Simulation summary

Q: What does DFT-r2SCAN give for a neutral vacancy on the Ac sublattice (V$_\text{Ac}$) in Cs$_2$AcPuO$_6$ [No. 225] (Ac-rich)?
A: The E$_{form}$ is 11.44 eV.

Task: estimate the r2SCAN+rVV10 result for a neutral C vacancy in C2H5KN3O4PS [P-1] (site 2i at 0.29 0.5 0.36, C-rich) (remark: ends as another defect, in which one N atom has moved into the empty site).
Answer: E$_{form}$ 3.90 eV

Task: estimate the DFT-r2SCAN result for a neutral vacancy on the Se sublattice (V$_\text{Se}$) in tin(IV) selenite [No. 14] (Se-rich).
Answer: E$_{form}$ 5.63 eV

Q: What does DFT-r2SCAN give for a neutral vacancy on the Ta sublattice (v$_\text{Ta}$) in TaVMn [No. 63] (Ta-rich) (remark: ends as Mn on Ta's site beside a vacancy of Mn)?
A: The E$_{form}$ is 2.90 eV.

Q: What does DFT-r2SCAN give for a neutral Ru vacancy in Ca4Ru6O19 [I23] (Ru-rich)?
A: The E$_{form}$ is 6.53 eV.

Task: estimate the r2SCAN+U result for a neutral vacancy on the Ni sublattice (V$_\text{Ni}$) in triple perovskite barium nickel niobate (Ni-rich).
Answer: E$_{form}$ 5.83 eV

Q: What does DFT-r2SCAN give for a neutral vacancy on the P sublattice (V$_\text{P}$) in tetragonal BaNi$_2$P$_4$ (P-rich)?
A: The E$_{form}$ is 1.94 eV.

Q: What does DFT-r2SCAN give for a neutral vacancy on the O sublattice (V$_\text{O}$) in InGa$_3$O$_6$ [No. 2] (2i site at (0.3, 0.68, 0.6), O-rich conditions)?
A: The E$_{form}$ is 4.40 eV.

Task: estimate the DFT-r2SCAN result for a neutral vacancy on the Ir sublattice (V$_\text{Ir}$) in pyrite iridium oxide (Ir-rich).
Answer: E$_{form}$ 3.59 eV

Q: What does DFT-r2SCAN give for a neutral La vacancy in orthorhombic LaScO3 [Pnma] (La-rich)?
A: The E$_{form}$ is 13.00 eV.

Task: estimate the r2SCAN+rVV10 result for a neutral vacancy on the In sublattice (V$_\text{In}$) in Ba$_2$BiInS$_5$ [No. 36] (In-rich).
Answer: E$_{form}$ 4.24 eV

Task: estimate the DFT-r2SCAN result for a neutral vacancy on the Ge sublattice (V$_\text{Ge}$) in Sn$_3$Ge [No. 115] (Ge-rich).
Answer: E$_{form}$ 1.69 eV

Q: What does r2SCAN+rVV10 give for a neutral In vacancy in In4SbAs3 [P-43m] (In-rich)?
A: The E$_{form}$ is 3.21 eV.

Q: What does DFT-r2SCAN give for a neutral O vacancy in Bi4Ti3O12 [Pc] (site 2a at 0.08 0.01 0.32, O-rich)?
A: The E$_{form}$ is 3.86 eV.

Q: What does DFT-r2SCAN give for a neutral Ti vacancy in Heusler Pd2TiSn [Fm-3m] (Ti-rich) (remark: Another defect let the crystal relax to a form that is 5 meV per atom lower, so the crystal may be unstable, though in a metal so small a gain may come from the sampling of k-points)?
A: The E$_{form}$ is 1.05 eV.

Q: What does DFT-r2SCAN give for a neutral W vacancy in Lu6WO12 [R-3] (W-rich)?
A: The E$_{form}$ is 15.81 eV.

Q: What does DFT-r2SCAN give for a neutral Al vacancy in Ba2AlNbO6 [Fm-3m] (Al-rich)?
A: The E$_{form}$ is 12.11 eV.

Task: estimate the r2SCAN+rVV10 result for a neutral vacancy on the Ba sublattice (V$_\text{Ba}$) in BaMnSb$_2$ [No. 139] (Ba-rich) (remark: Another defect let the crystal relax to a form that is 7 meV per atom lower, so the crystal may be unstable, though in a metal so small a gain may come from the sampling of k-points).
Answer: E$_{form}$ 4.27 eV

Task: estimate the r2SCAN+rVV10 result for a neutral vacancy on the S sublattice (V$_\text{S}$) in tungsten sulfoselenide [No. 164] (S-rich).
Answer: E$_{form}$ 3.50 eV

Q: What does DFT-r2SCAN give for a neutral vacancy on the Mg sublattice (V$_\text{Mg}$) in wolframite-type magnesium molybdate [No. 13] (Mg-rich)?
A: The E$_{form}$ is 9.60 eV.

Task: estimate the DFT-r2SCAN result for a neutral vacancy on the Cu sublattice (V$_\text{Cu}$) in Hf$_5$CuPb$_3$ [No. 193] (Cu-rich).
Answer: E$_{form}$ 0.70 eV

Q: What does DFT-r2SCAN give for a neutral vacancy on the Zr sublattice (V$_\text{Zr}$) in Zr$_8$ON$_2$ [No. 12] (4i site at (0.17, 0, 0.73), Zr-rich conditions)?
A: The E$_{form}$ is 2.77 eV.

Task: estimate the DFT-r2SCAN result for a neutral vacancy on the Fe sublattice (V$_\text{Fe}$) in CoFeRh$_4$S$_8$ [No. 216] (Fe-rich).
Answer: E$_{form}$ 1.29 eV

Q: What does DFT-r2SCAN give for a neutral vacancy on the Sc sublattice (V$_\text{Sc}$) in Sr$_3$Sc$_2$O$_6$ [No. 139] (Sc-rich)?
A: The E$_{form}$ is 12.15 eV.